## rock salt AlN with As on 8.33% of the anion sites, unstrained Al48N44As4 supercell
HSE06 on r2SCAN+rVV10 geometries results
remark: not checked against measurements
highest filled level relative to the wurtzite phase's (aligned at the anions): 1.13 eV
lowest empty level relative to the wurtzite phase's (aligned at the anions): -0.85 eV

## gaseous Cr(CO)5(PH3), name: pentacarbonyl(phosphine)chromium
ωB97X-D3(BJ) results
zero-point energy: 1.952 eV

## gaseous Cu(OH)(iPr-amd)⁺, triplet, cation of: (N,N'-diisopropylacetamidinato)(hydroxo)copper
ωB97X-D3(BJ) results
zero-point energy: 7.023 eV

## α-cristobalite SiO2(101) surface with 4.9 single silanol groups per nm², band of the Si-O stretch of OH bonded to Ga and Si (mixed with the Si-O stretch of OH bonded to Hf and Si; one mode per cell) at the reacting site after the step Ga-O-H* + HfCl4 → Ga-O-HfCl3* + HCl (earlier: GaMe3 binds at O-H and loses Me as CH4, then H2O replaces the grafted group's Me with OH, releasing CH4 (twice)), simulation cell of 1.6 nm²
r2SCAN+rVV10 results
remark: the product may have lower forms
mean length of the stretching bonds: 1.676 Å
Cartesian force constant between the bond's two atoms (along the bond): 19.2 eV/Å²
share of the named motion in the band: 65 %

## a Si dangling bond (backed by three O) near the interface of SiO2 on Si(001) (model 2), 2.6 Å into the amorphous SiO2 from interface 1, total charge 0, reaction: Si-F + H2O → Si-OH + HF
RPBE results
remark: one path at one site in one model; not checked against measurements
forward barrier: 1.91 eV
reverse barrier: 0.76 eV
reaction energy (final less initial state): 1.16 eV

## vitreous TiSi2O6, one CH4 molecule
PBE0-D3(BJ) on r2SCAN+rVV10 geometries results
remark: not checked against measurements; a learned potential made the glass; in some cells a lower path may be missing, or counted from a lower form of the glass
barrier to diffusion (highest point of the easiest path through the glass, relative to the lowest site, median over 5 cells): 1.96 eV

## reaction Ti(N(CH3)2)2Cl2* → Ti(N(CH3)2)2Cl* + Cl* on Al-terminated Al3Ti(110) precovered with 5.0 C2H5 per nm², A = 1.4 nm²
optB88-vdW//rev-vdW-DF2 results
remark: the same calculation in rev-vdW-DF2 missed its lab check on clean surfaces' barriers; only an estimate, as no saddle converged
activation barrier from the adsorbed reactant: 0.99 eV
energy of the transition state relative to the gas-phase reactant: 0.25 eV

## zincblende Si0.5Ge0.5, substitutional technetium on the silicon site, an ordered alloy, charge 0, spin 1/2, about D2d symmetry, nucleus: Si with 4 Ge at 2.40 Å, 7.85 Å from the atom with the most spin, mean of 8 alike
hybrid DFT (HSE06) results
remark: the isotropic part lacks core polarization
isotropic ²⁹Si hyperfine coupling a: 0.68 MHz
axial ²⁹Si hyperfine coupling b (A∥ = a + 2b): 0.15 MHz

## zinc-blende GaP (F-43m), Mg on Ga's site next to a vacancy of P, charge +1, spin 1/2, about C3v symmetry, nucleus: Ga with 4 P at 2.36 to 2.39 Å, 3.66 Å from the atom with the most spin, mean of 6 alike
hybrid DFT (HSE06) results
remark: this charge is never the stable one; the isotropic part lacks core polarization
isotropic ⁶⁹Ga hyperfine coupling a: 26.3 MHz
axial ⁶⁹Ga hyperfine coupling b (A∥ = a + 2b): 1.83 MHz

## an interstitial N2 molecule in amorphous In-Ga oxide (In:Ga = 3:1)
HISS results
remark: a learned potential made the glass; not checked against measurements; a lower hop is often missed; one hop doesn't show how mobile it is
standard deviation over sites beside voids of the lowest single-hop barrier (charge 0, N2 moves to another place): 1.07 eV

## an O vacancy with added 2 H near the interface of Al2SiO5 on GaN(0001), 0.8 Å into the amorphous Al2SiO5 from interface 1, the Ga face, (0001), of GaN against Al2SiO5
HISS results
remark: one site in one model; not checked against measurements
binding energy (positive if bound) relative to 2 free H atoms (Fermi level at the CBM of GaN): 4.17 eV

## the sublimation 2 CdI2(s) → Cd2I4(g), layered structure, space group P3m1, 13 formula units per primitive cell
rev-vdW-DF2 results
remark: this method missed its lab check on differences between like compounds; this functional's sublimation energies depend on the pseudopotentials
static sublimation energy (no vibrations): 201.7 kJ/mol
sublimation enthalpy at 298 K (estimated as the static energy minus 2RT): 196.7 kJ/mol